Simulation summary

PET-OMAD-S (machine-learned potential) predicts that KMgLuN₂ (P4̄m2) (3 GPa) has a V/N of 18.7 Å³/atom.